Relaxed structures from a DFT study of a C vacancy near the interface of Al2O3 on 4H-SiC(0001)

They can include metastable forms and reference structures, such as a clean host or a free molecule. Learned potentials proposed many of the starting structures, and made any amorphous part.

A periodic cell (Al50C74H4O81Si75), relaxed in r2SCAN:
284
Lattice="11.0974 0 0 -0.4268 11.0892 0 0.2194 0.2714 24.2736" pbc="T T T"
C 8.173 0.78 0.122
C 10.324 3.065 0.226
C 7.31 3.731 0.214
C 4.276 4.423 0.178
C 6.48 6.642 0.223
C 0.433 8.195 0.204
C 5.579 9.613 0.18
C 0.053 0.075 0.296
C 5.168 1.502 0.321
C 3.425 7.499 0.289
C 8.67 8.899 0.263
C 2.584 10.463 0.293
C 2.208 2.321 0.383
C 1.288 5.226 0.384
C 9.456 5.965 0.429
Si 6.479 0.25 0.807
Si 8.601 2.505 0.794
Si 5.603 3.255 0.845
Si 4.735 6.174 0.769
Si 6.885 8.386 0.794
Si 0.454 1.824 0.891
Si 7.725 5.434 0.904
Si 1.697 7.005 0.874
Si 3.918 9.194 0.91
Si 0.868 9.882 0.889
Si 8.995 10.667 0.859
Si 3.485 1.058 0.992
Si 2.632 4.041 1.007
Si 9.91 7.686 0.988
Si 10.701 4.726 1.058
C 6.463 0.282 2.729
C 8.595 2.506 2.729
C 4.73 6.211 2.711
C 6.9 8.425 2.717
C 3.465 1.044 2.837
C 0.487 1.787 2.788
C 5.596 3.254 2.753
C 7.726 5.457 2.791
C 1.744 6.956 2.783
C 9.877 7.693 2.845
C 3.885 9.191 2.785
C 0.909 9.91 2.784
C 9.019 10.653 2.761
C 2.612 4.011 2.854
C 10.713 4.726 2.889
Si 1.75 0.54 3.435
Si 9.864 1.288 3.403
Si 6.886 2.014 3.371
Si 3.907 2.774 3.444
Si 8.99 4.219 3.436
Si 6.012 4.981 3.392
Si 3.041 5.746 3.42
Si 8.154 7.19 3.409
Si 5.18 7.934 3.364
Si 2.181 8.679 3.422
Si 10.295 9.427 3.427
Si 7.311 10.149 3.384
Si 4.339 10.898 3.423
Si 0.905 3.495 3.47
Si 0.054 6.464 3.464
C 1.754 0.534 5.331
C 9.867 1.288 5.303
C 6.877 2.018 5.28
C 3.896 2.762 5.327
C 0.907 3.492 5.345
C 9 4.232 5.322
C 6.013 4.982 5.293
C 3.038 5.729 5.316
C 0.052 6.457 5.341
C 8.153 7.197 5.305
C 5.172 7.936 5.275
C 2.183 8.675 5.32
C 10.296 9.424 5.32
C 7.307 10.151 5.287
C 4.321 10.896 5.309
Si 6.454 0.295 5.927
Si 8.575 2.508 5.935
Si 5.606 3.255 5.932
Si 2.616 3.996 5.948
Si 10.714 4.724 5.95
Si 7.721 5.471 5.929
Si 4.747 6.219 5.929
Si 1.759 6.951 5.945
Si 9.861 7.695 5.928
Si 6.873 8.431 5.923
Si 3.897 9.171 5.934
Si 9.01 10.655 5.934
Si 3.464 1.034 5.952
Si 0.475 1.765 5.962
Si 0.904 9.899 5.965
C 6.441 0.293 7.812
C 3.455 1.032 7.832
C 0.481 1.757 7.841
C 8.57 2.511 7.82
C 5.607 3.261 7.819
C 2.615 3.994 7.83
C 10.715 4.725 7.83
C 7.728 5.478 7.812
C 4.744 6.219 7.819
C 1.753 6.939 7.843
C 9.861 7.692 7.818
C 6.872 8.429 7.811
C 3.889 9.174 7.824
C 9.013 10.655 7.817
C 0.903 9.873 7.884
Si 9.431 5.964 8.448
Si 3.466 7.455 8.447
Si 0.462 8.143 8.411
Si 8.575 8.935 8.433
Si 8.139 0.783 8.45
Si 5.165 1.533 8.462
Si 2.187 2.268 8.479
Si 10.283 2.987 8.455
Si 7.31 3.765 8.465
Si 4.325 4.489 8.451
Si 1.327 5.201 8.463
Si 6.454 6.705 8.46
Si 5.597 9.66 8.467
Si 2.61 10.405 8.516
Si 10.727 11.12 8.51
O 0.387 7.845 10.198
C 8.118 0.778 10.341
C 5.165 1.562 10.331
C 10.268 2.995 10.316
C 4.325 4.494 10.347
C 9.44 5.994 10.324
C 3.41 7.461 10.339
C 8.607 8.933 10.306
C 2.187 2.3 10.381
C 7.323 3.796 10.382
C 1.32 5.202 10.369
C 6.449 6.705 10.35
C 5.598 9.647 10.371
C 2.66 10.442 10.381
C 10.717 11.128 10.372
Si 8.566 2.5 10.899
Si 5.624 3.263 10.935
Si 10.678 4.705 10.947
Si 4.737 6.225 10.95
Si 9.814 7.694 10.949
Si 3.866 9.182 10.947
Si 9.015 10.665 10.911
Si 6.401 0.303 10.985
Si 3.43 1.056 11.035
Si 0.488 1.74 10.979
Si 2.623 3.999 10.959
Si 7.767 5.53 11.038
Si 1.751 6.894 10.952
Si 6.879 8.421 11
Si 1.078 10.415 11.566
H 0.329 1.873 12.434
H 4.692 6.226 12.441
O 10.579 4.677 12.533
O 6.222 0.323 12.622
O 8.453 2.43 12.571
O 5.644 3.232 12.611
O 2.792 4.029 12.642
O 1.749 6.899 12.588
O 9.808 7.911 12.576
O 6.937 8.28 12.598
O 3.795 9.218 12.616
O 9.014 10.713 12.556
O 3.761 1.22 12.696
O 8.002 5.705 12.673
Al 4.291 10.827 13.478
Al 4.062 2.906 13.566
Al 8.085 7.381 13.576
Al 2.123 8.478 13.578
Al 9.538 1.113 13.721
Al 9.353 4.146 13.675
Al 10.04 9.49 13.664
Al 6.909 2.383 13.774
Al 2.557 5.372 13.955
O 10.293 2.672 14.201
O 10.415 11.153 14.399
O 7.963 1.054 14.623
O 7.736 3.794 14.592
O 8.689 8.848 14.613
O 0.524 8.919 14.566
O 2.771 10.153 14.554
O 5.201 2.007 14.68
O 3.937 4.387 14.748
O 2.9 7.065 14.665
Al 1.088 11.041 14.702
O 2.016 1.672 14.864
O 1.251 4.55 14.964
O 9.731 5.309 15.03
Al 0.706 2.8 15.067
O 5.179 10.476 15.138
O 7.554 6.817 15.252
Al 7.91 5.142 15.741
Al 6.697 11.201 15.793
Al 0.111 5.515 15.951
Al 3.834 9.632 16.044
Al 8.13 8.375 16.232
Al 4.75 1.389 16.255
Al 4.437 4.395 16.432
Al 2.824 7.172 16.433
O 0.932 6.958 16.47
Al 0.368 8.686 16.46
O 0.588 10.65 16.54
O 10.986 2.409 16.664
O 6.229 4.389 16.772
O 4.525 8.009 16.812
O 2.302 8.888 16.774
O 6.401 1.374 16.927
O 7.374 10.012 16.893
O 3.473 11.125 17.009
O 4.045 2.778 17.147
O 9.723 8.5 17.1
O 3.222 5.55 17.244
O 8.879 5.058 17.309
Al 0.24 0.903 17.491
O 0.337 4.761 17.621
Al 6.854 2.947 17.703
O 7.3 7.445 17.724
Al 10.048 3.582 17.762
Al 1.914 10.421 17.819
O 8.536 2.626 18.071
Al 5.624 7.779 18.196
O 1.831 1.064 18.348
Al 1.88 5.155 18.418
Al 8.634 6.451 18.365
O 9.663 11.251 18.517
Al 3.258 2.087 18.569
O 0.595 9.089 18.613
Al 7.137 10.319 18.68
Al 9.918 9.056 18.938
O 5.563 9.477 18.887
O 2.361 3.538 19.189
O 10.602 2.681 19.277
O 2.732 9.958 19.292
Al 9.163 1.476 19.394
O 6.163 3.455 19.363
O 9.828 7.228 19.393
O 4.593 1.181 19.478
O 5.361 6.455 19.51
O 7.376 0.815 19.555
O 8.214 9.305 19.594
O 1.699 6.433 19.67
Al 4.319 10.464 19.662
O 8.137 5.495 19.771
Al 1.788 8.431 19.825
Al 6.473 5.11 19.95
Al 1 2.843 20.127
Al 5.921 2.04 20.456
O 3.369 8.115 20.628
Al 9.447 6.288 20.918
O 1.526 1.363 21.032
O 10.215 9.689 20.959
Al 4.432 6.886 21.061
O 9.628 1.147 21.198
O 0.7 4.189 21.202
Al 1.519 5.823 21.428
Al 8.524 9.186 21.397
O 4.514 10.32 21.429
Al 11.168 0.251 21.488
O 1.375 9.126 21.512
O 4.428 2.55 21.609
O 3.431 5.462 21.6
O 11.037 6.86 21.719
O 8.288 7.395 21.698
O 7.214 2.337 21.791
O 6.452 5.145 21.785
O 5.733 7.876 21.853
O 9.262 4.695 22.019
O 7.271 10.356 21.958
Al 2.987 1.437 22.13
Al 3.031 9.328 22.051
Al 8.269 0.937 22.378
Al 7.668 3.954 22.52
Al -0.002 8.542 22.517
Al 5.757 9.596 22.485
Al 3.942 4.058 22.621
Al 6.894 6.785 22.568
Al 10.855 4.205 22.743
O 2.769 10.959 23.042
O 0.401 0.352 23.144
O 3.521 8.037 23.135
O 9.362 9.146 23.12
O 2.602 2.814 23.179
O 1.231 5.27 23.227
H 5.359 1.763 23.5
H 9.729 6.285 23.615

A periodic cell (Al50C74H4O81Si75, charge +3, net moment 1 μB), relaxed in r2SCAN:
284
Lattice="11.0974 0 0 -0.4268 11.0892 0 0.2194 0.2714 24.2736" pbc="T T T"
C 8.172 0.782 0.126
C 10.317 3.06 0.227
C 7.306 3.727 0.218
C 4.273 4.419 0.177
C 6.477 6.637 0.234
C 0.433 8.184 0.22
C 5.581 9.611 0.187
C 0.051 0.072 0.292
C 5.169 1.498 0.312
C 3.425 7.488 0.276
C 8.672 8.894 0.27
C 2.58 10.456 0.295
C 2.204 2.316 0.377
C 1.284 5.215 0.382
C 9.454 5.958 0.431
Si 6.48 0.249 0.805
Si 8.599 2.503 0.795
Si 5.6 3.251 0.842
Si 4.735 6.167 0.768
Si 6.885 8.381 0.794
Si 0.451 1.821 0.883
Si 7.724 5.429 0.903
Si 1.701 6.992 0.871
Si 3.92 9.185 0.899
Si 0.866 9.878 0.887
Si 8.994 10.667 0.854
Si 3.488 1.055 0.98
Si 2.631 4.033 1.003
Si 9.908 7.676 0.996
Si 10.699 4.719 1.057
C 6.47 0.28 2.728
C 8.6 2.504 2.731
C 4.737 6.206 2.709
C 6.906 8.421 2.715
C 3.476 1.042 2.825
C 0.49 1.786 2.778
C 5.602 3.251 2.753
C 7.732 5.45 2.79
C 1.753 6.947 2.778
C 9.881 7.685 2.848
C 3.893 9.184 2.773
C 0.915 9.907 2.778
C 9.023 10.651 2.753
C 2.618 4.004 2.85
C 10.718 4.719 2.886
Si 1.759 0.545 3.407
Si 9.87 1.285 3.389
Si 6.893 2.011 3.361
Si 3.915 2.77 3.433
Si 8.997 4.217 3.429
Si 6.019 4.977 3.385
Si 3.052 5.737 3.41
Si 8.156 7.183 3.398
Si 5.187 7.928 3.353
Si 2.192 8.673 3.4
Si 10.298 9.425 3.407
Si 7.319 10.145 3.371
Si 4.346 10.892 3.405
Si 0.912 3.49 3.459
Si 0.063 6.455 3.452
C 1.77 0.545 5.296
C 9.879 1.285 5.299
C 6.891 2.015 5.279
C 3.911 2.758 5.325
C 0.921 3.488 5.344
C 9.015 4.23 5.323
C 6.029 4.979 5.295
C 3.058 5.72 5.306
C 0.065 6.442 5.33
C 8.158 7.19 5.291
C 5.186 7.932 5.276
C 2.21 8.673 5.298
C 10.302 9.426 5.297
C 7.32 10.146 5.283
C 4.336 10.89 5.301
Si 6.47 0.29 5.901
Si 3.478 1.028 5.917
Si 0.491 1.76 5.93
Si 8.59 2.508 5.916
Si 5.623 3.254 5.914
Si 2.631 3.994 5.932
Si 10.729 4.72 5.934
Si 7.738 5.47 5.917
Si 4.76 6.213 5.917
Si 1.773 6.95 5.918
Si 9.875 7.69 5.891
Si 6.889 8.424 5.906
Si 3.913 9.165 5.91
Si 0.922 9.9 5.895
Si 9.025 10.648 5.906
C 6.468 0.287 7.8
C 3.484 1.027 7.822
C 0.499 1.755 7.837
C 8.595 2.51 7.817
C 5.629 3.259 7.816
C 2.635 3.986 7.835
C 10.738 4.723 7.835
C 7.753 5.473 7.818
C 4.769 6.214 7.827
C 1.813 6.907 7.83
C 9.834 7.676 7.788
C 6.889 8.426 7.815
C 3.91 9.166 7.831
C 0.945 9.942 7.799
C 9.036 10.643 7.815
Si 0.492 8.173 7.968
Si 8.166 0.784 8.411
Si 5.197 1.53 8.414
Si 2.212 2.259 8.441
Si 10.307 2.985 8.429
Si 7.332 3.763 8.448
Si 4.347 4.485 8.438
Si 1.35 5.204 8.45
Si 9.457 5.966 8.434
Si 3.494 7.443 8.446
Si 8.594 8.916 8.421
Si 5.625 9.658 8.446
Si 2.63 10.398 8.445
Si -0.345 11.112 8.438
Si 6.48 6.699 8.45
C 8.158 0.781 10.31
C 5.194 1.534 10.299
C 10.309 2.956 10.324
C 9.506 5.991 10.326
C 8.638 8.914 10.318
C 2.219 2.263 10.37
C 7.351 3.783 10.387
C 4.348 4.48 10.351
C 1.338 5.208 10.378
C 6.484 6.699 10.355
C 3.46 7.463 10.37
C 5.641 9.659 10.383
C 2.612 10.369 10.389
C 10.769 11.038 10.367
O 0.513 8.097 10.668
Si 0.51 1.734 10.92
Si 8.594 2.493 10.891
Si 5.641 3.256 10.931
Si 9.003 10.65 10.869
Si 6.459 0.315 10.951
Si 3.506 1.047 10.953
Si 2.652 3.987 10.955
Si 10.713 4.689 10.962
Si 7.799 5.526 11.038
Si 4.784 6.205 10.957
Si 1.82 6.86 10.993
Si 9.841 7.673 10.985
Si 6.91 8.403 11.013
Si 3.945 9.178 10.954
Si 0.953 9.866 11.07
H 0.523 1.677 12.398
O 10.589 4.638 12.544
H 4.744 6.2 12.452
O 9.009 10.743 12.529
O 6.315 0.451 12.604
O 3.652 1.11 12.633
O 8.498 2.409 12.566
O 5.625 3.169 12.614
O 2.795 3.999 12.644
O 1.937 6.861 12.634
O 9.776 7.894 12.62
O 6.977 8.293 12.618
O 3.865 9.315 12.644
O 8.012 5.687 12.673
O 0.952 9.517 12.701
Al 2.451 8.47 13.517
Al 9.9 9.503 13.523
Al 4.422 11.002 13.5
Al 4.033 2.894 13.56
Al 8.078 7.331 13.606
Al 6.952 2.296 13.698
Al 9.354 4.064 13.669
Al 9.582 1.058 13.767
Al 2.598 5.388 13.95
O 10.371 2.587 14.159
O 10.535 10.976 14.358
O 7.991 0.979 14.623
O 5.069 1.782 14.588
O 7.727 3.715 14.579
O 2.985 7.096 14.7
O 8.765 8.809 14.661
O 2.555 9.93 14.691
O 3.956 4.355 14.75
O 2.042 1.692 14.892
Al 1.127 11.098 14.912
O 1.268 4.593 14.951
O 9.716 5.21 15.021
Al 0.736 2.847 15.089
O 5.154 10.394 15.102
O 7.568 6.788 15.264
Al 7.89 5.092 15.743
Al 6.666 11.176 15.807
Al 0.083 5.549 15.915
Al 3.836 9.576 16.087
O 0.822 7.101 16.238
Al 4.712 1.418 16.277
Al 8.114 8.36 16.283
Al 4.433 4.425 16.45
Al 2.825 7.189 16.461
O 10.992 2.428 16.644
O 0.563 10.601 16.621
O 6.229 4.376 16.751
O 4.525 7.993 16.809
O 6.379 1.401 16.871
O 7.338 9.998 16.907
Al 0.331 8.638 16.984
O 2.29 8.84 17
O 3.455 11.11 16.951
O 4.027 2.805 17.152
O 3.172 5.568 17.236
O 9.657 8.504 17.226
O 8.881 5.081 17.309
Al 0.214 0.987 17.621
O 0.348 4.835 17.592
Al 6.849 2.946 17.729
O 7.257 7.434 17.733
Al 10.047 3.621 17.752
Al 1.97 10.507 17.856
O 8.541 2.649 18.084
Al 5.592 7.774 18.239
O 1.87 1.118 18.308
Al 8.592 6.453 18.401
Al 1.876 5.161 18.468
Al 3.28 2.149 18.629
O 9.641 11.227 18.556
O 0.517 9.035 18.73
Al 7.083 10.311 18.708
O 5.492 9.493 18.871
Al 9.825 9.085 19.106
O 10.67 2.61 19.184
O 2.353 3.567 19.224
Al 9.132 1.473 19.407
O 6.122 3.459 19.356
O 9.777 7.223 19.441
O 2.645 10.052 19.381
O 7.354 0.829 19.525
O 4.595 1.178 19.455
O 5.318 6.46 19.533
O 1.69 6.46 19.685
O 8.112 9.287 19.655
Al 4.278 10.455 19.72
O 8.095 5.475 19.782
Al 1.784 8.436 19.885
Al 6.428 5.113 19.977
Al 0.988 2.851 20.16
Al 5.894 2.049 20.473
O 3.398 8.18 20.6
O 10.161 9.713 20.933
O 1.511 1.361 21.02
Al 9.413 6.271 20.954
Al 4.401 6.92 21.115
O 9.614 1.192 21.193
O 0.641 4.205 21.187
Al 11.137 0.262 21.494
Al 1.49 5.822 21.457
O 1.35 9.092 21.548
Al 8.487 9.179 21.461
O 4.508 10.352 21.467
O 4.398 2.555 21.586
O 3.398 5.479 21.605
O 11.014 6.848 21.738
O 8.27 7.386 21.733
O 7.191 2.342 21.785
O 6.412 5.143 21.803
O 5.734 7.899 21.861
O 9.232 4.688 22.023
O 7.264 10.384 21.98
Al 2.965 1.439 22.139
Al 3.011 9.349 22.082
Al 8.26 0.962 22.394
Al 7.639 3.955 22.532
Al 5.755 9.614 22.506
Al 3.929 4.068 22.622
Al 6.868 6.783 22.587
Al -0.004 8.499 22.571
Al 10.824 4.205 22.755
O 2.737 10.962 23.043
O 0.386 0.358 23.139
O 3.512 8.01 23.11
O 9.372 9.142 23.125
O 2.589 2.823 23.172
O 1.216 5.253 23.227
H 5.366 1.761 23.491
H 9.723 6.281 23.617

A periodic cell (Al50C74H4O81Si75, charge -3, net moment 1 μB), relaxed in r2SCAN:
284
Lattice="11.0974 0 0 -0.4268 11.0892 0 0.2194 0.2714 24.2736" pbc="T T T"
C 8.196 0.78 0.139
C 10.348 3.1 0.22
C 7.325 3.725 0.238
C 4.294 4.43 0.164
C 6.5 6.649 0.197
C 0.471 8.206 0.167
C 5.614 9.601 0.233
C 2.658 10.341 0.25
C 0.048 0.113 0.3
C 5.196 1.491 0.291
C 2.237 2.309 0.34
C 3.482 7.511 0.292
C 8.695 8.904 0.283
C 1.316 5.241 0.396
C 9.476 5.976 0.433
Si 6.506 0.245 0.8
Si 8.629 2.506 0.791
Si 5.611 3.242 0.831
Si 4.761 6.179 0.76
Si 6.912 8.389 0.808
Si 0.939 9.913 0.826
Si 3.494 0.959 0.863
Si 0.476 1.849 0.872
Si 7.743 5.44 0.892
Si 1.743 7.018 0.856
Si 9.018 10.676 0.888
Si 2.656 4.028 0.987
Si 9.944 7.698 0.974
Si 3.938 9.202 0.962
Si 10.725 4.741 1.062
C 6.48 0.288 2.733
C 8.618 2.514 2.733
C 5.614 3.256 2.746
C 4.756 6.211 2.713
C 6.925 8.417 2.736
C 3.488 1.042 2.763
C 0.502 1.811 2.772
C 2.631 4.017 2.841
C 7.746 5.465 2.791
C 1.772 6.97 2.773
C 9.907 7.699 2.838
C 3.926 9.18 2.829
C 0.911 9.925 2.753
C 9.021 10.655 2.782
C 10.733 4.744 2.895
Si 1.777 0.562 3.376
Si 9.884 1.294 3.395
Si 6.905 2.016 3.363
Si 3.921 2.763 3.407
Si 9.011 4.229 3.436
Si 6.032 4.982 3.389
Si 3.063 5.753 3.415
Si 8.186 7.196 3.417
Si 5.207 7.93 3.383
Si 2.202 8.696 3.405
Si 10.313 9.437 3.412
Si 7.32 10.149 3.389
Si 4.349 10.905 3.406
Si 0.925 3.509 3.46
Si 0.083 6.481 3.467
C 1.778 0.577 5.261
C 9.881 1.295 5.299
C 6.896 2.023 5.279
C 3.915 2.775 5.305
C 0.923 3.514 5.338
C 9.021 4.242 5.328
C 6.038 4.99 5.297
C 3.054 5.745 5.319
C 8.187 7.206 5.32
C 5.199 7.932 5.292
C 2.199 8.689 5.299
C 10.31 9.438 5.3
C 7.314 10.151 5.29
C 4.336 10.906 5.301
C 0.074 6.475 5.351
Si 6.467 0.297 5.919
Si 3.479 1.049 5.915
Si 0.495 1.782 5.927
Si 8.593 2.516 5.933
Si 5.625 3.263 5.921
Si 2.633 4.011 5.942
Si 7.748 5.484 5.942
Si 4.764 6.221 5.942
Si 6.896 8.43 5.939
Si 3.912 9.17 5.922
Si 0.927 9.945 5.882
Si 9.02 10.653 5.921
Si 10.734 4.744 5.959
Si 1.773 6.979 5.972
Si 9.897 7.72 5.962
C 0.94 9.989 7.711
C 6.456 0.289 7.805
C 3.481 1.053 7.799
C 0.488 1.785 7.812
C 8.584 2.514 7.824
C 5.627 3.266 7.815
C 2.624 4.008 7.832
C 10.73 4.742 7.844
C 7.761 5.491 7.828
C 4.761 6.215 7.834
C 6.888 8.428 7.83
C 3.904 9.164 7.815
C 9.01 10.649 7.803
C 1.764 6.98 7.869
C 9.906 7.733 7.853
Si 8.151 0.778 8.445
Si 5.185 1.532 8.43
Si 2.199 2.27 8.448
Si 10.297 2.999 8.448
Si 2.622 10.414 8.434
Si 10.73 11.133 8.416
Si 7.328 3.774 8.47
Si 4.337 4.487 8.454
Si 1.338 5.242 8.484
Si 9.472 6.008 8.479
Si 6.472 6.701 8.478
Si 3.473 7.443 8.489
Si 0.536 8.341 8.492
Si 8.594 8.922 8.482
Si 5.604 9.652 8.472
C 8.118 0.756 10.341
C 5.158 1.513 10.302
C 10.284 2.938 10.331
C 2.573 10.335 10.32
C 10.72 11.022 10.287
C 2.193 2.237 10.356
C 7.325 3.773 10.39
C 4.328 4.454 10.35
C 1.328 5.175 10.384
C 9.484 5.991 10.35
C 6.469 6.676 10.365
C 3.461 7.401 10.384
C 8.562 8.898 10.361
C 5.582 9.633 10.38
Si 0.794 9.46 10.733
Si 3.448 0.98 10.948
Si 0.483 1.66 10.896
Si 8.561 2.471 10.904
Si 5.614 3.228 10.936
Si 9.003 10.615 10.912
Si 6.402 0.274 10.981
Si 2.622 3.963 10.962
Si 10.697 4.688 10.962
Si 4.762 6.185 10.968
Si 6.866 8.397 11.025
Si 3.858 9.135 10.956
Si 7.798 5.529 11.061
Si 1.701 6.899 11.07
Si 9.929 7.712 11.089
H 0.504 1.633 12.373
O 0.867 9.426 12.448
O 10.564 4.63 12.547
H 4.744 6.139 12.46
O 6.192 0.363 12.621
O 3.613 1.098 12.626
O 8.438 2.407 12.569
O 5.591 3.15 12.61
O 2.771 3.96 12.642
O 6.859 8.264 12.629
O 3.765 9.239 12.612
O 9.06 10.707 12.552
O 7.976 5.67 12.699
O 1.915 6.725 12.725
O 9.654 7.836 12.742
Al 4.253 10.808 13.479
Al 3.975 2.85 13.571
Al 8.05 7.432 13.621
Al 9.574 1.02 13.748
Al 6.892 2.3 13.739
Al 9.326 4.09 13.676
Al 2.001 8.448 13.654
Al 10.148 9.382 13.72
Al 2.588 5.427 13.947
O 10.32 2.601 14.155
O 10.544 11.096 14.351
O 7.966 0.997 14.617
O 5.088 1.889 14.641
O 7.71 3.735 14.587
O 2.697 10.154 14.574
O 3.929 4.367 14.742
O 8.643 8.936 14.682
O 2.935 7.115 14.757
O 0.464 8.701 14.77
O 2.053 1.737 14.862
Al 1.137 11.105 14.873
O 1.262 4.585 14.954
Al 0.706 2.847 15.057
O 9.732 5.206 15.076
O 5.177 10.4 15.102
O 7.572 6.816 15.287
Al 7.858 5.112 15.735
Al 6.673 11.159 15.798
Al 0.125 5.534 15.951
Al 3.845 9.613 16.055
Al 4.694 1.405 16.281
Al 8.091 8.399 16.3
Al 4.422 4.404 16.436
Al 2.905 7.204 16.503
O 11.006 2.446 16.648
O 1.025 6.885 16.648
Al 0.402 8.618 16.607
O 0.61 10.683 16.588
O 6.208 4.352 16.715
O 4.562 8.06 16.833
O 2.324 8.904 16.847
O 6.353 1.362 16.877
O 7.377 10.047 16.953
O 3.466 11.113 16.994
O 9.713 8.459 17.143
O 4.033 2.795 17.187
O 8.76 5.074 17.322
O 3.265 5.567 17.252
Al 0.266 0.96 17.505
Al 6.84 2.915 17.649
O 0.257 4.77 17.601
Al 9.946 3.622 17.701
O 7.206 7.525 17.824
O 8.513 2.559 17.917
Al 1.943 10.469 17.862
O 1.86 1.119 18.33
Al 1.809 5.289 18.333
Al 8.503 6.447 18.404
Al 5.42 7.833 18.406
O 10.118 0.266 18.49
Al 3.222 2.183 18.65
O 0.614 9.014 18.59
Al 7.173 10.337 18.748
Al 9.961 8.927 18.954
O 5.591 9.597 19.008
O 2.279 3.67 19.113
O 10.416 2.888 19.29
O 6.199 3.385 19.323
Al 9.179 1.504 19.395
O 9.771 7.171 19.401
O 2.612 10.063 19.42
O 4.551 1.163 19.547
O 5.485 6.272 19.504
O 7.389 0.863 19.559
O 1.641 6.491 19.639
O 3.765 7.946 19.624
Al 1.982 8.364 19.721
O 8.363 9.413 19.665
O 8.168 5.399 19.801
Al 4.234 10.411 19.832
Al 0.828 3.188 20.044
Al 6.521 4.984 20.002
Al 5.968 1.995 20.43
Al 4.416 6.906 20.849
O 1.298 1.805 20.933
Al 9.385 6.24 20.938
O 9.664 1.025 21.131
O 10.468 9.634 21.107
O 0.623 4.469 21.164
Al 0.333 0.315 21.534
O 4.378 2.684 21.51
Al 1.473 6.093 21.452
Al 8.601 9.219 21.47
O 3.4 5.616 21.594
O 1.755 8.38 21.552
O 4.351 10.276 21.612
O 8.235 7.407 21.662
O 7.231 2.289 21.806
O 6.465 5.072 21.821
O 10.873 6.829 21.784
O 5.676 7.825 21.752
Al 2.827 1.613 21.851
O 7.226 10.295 21.994
O 1.808 11.037 21.963
O 9.225 4.671 22.064
Al 8.358 0.871 22.372
Al 0.058 8.478 22.45
Al 6.845 6.767 22.518
Al 5.654 9.495 22.547
Al 7.669 3.899 22.559
Al 3.915 4.151 22.577
Al 2.805 9.708 22.593
Al 10.867 4.307 22.739
O 2.604 2.844 23.14
O 11.053 0.56 23.193
O 1.259 5.343 23.235
O 3.707 8.229 23.172
O 9.372 9.1 23.152
H 5.414 1.758 23.468
H 9.741 6.305 23.619
